According to PBEsol, Ga2AlInAs2P2 (Pm) has a mixing energy relative to InGa3As2P2 and InAl3As2P2 in the Pmm2 structure of 0.577 meV atom⁻¹.